Computed values

low-density amorphous InGaZnO4 (5.24 g/cm³), O atom (neighbours Zn at 1.92 Å (which has 4 O), Zn at 2.01 Å (3 O), In at 2.07 Å (5 O), In at 2.42 Å (5 O)), non-defective cell, melt-quench realization 1, spectrum broadened by 1 eV, photon energies calibrated using the experimental ZnO peak
functional: LAK with a full core hole on r2SCAN geometries
remark: such values missed their lab check; a learned potential made the glass
O K-edge absorption onset at a cross section of 0.25 Mb: 531.45 eV
intensity-weighted mean energy of the O K-edge absorption (528–548 eV): 538.46 eV
O K-edge NEXAFS peak position (1st of 4): 532.8 eV
absorption peak position E_peak at the O K edge (peak 2 of 4): 535.8 eV
O K-edge XANES peak position (peak 3 of 4): 539.5 eV
X-ray absorption peak energy Ep (O K edge, 4th of 4 peaks): 543.9 eV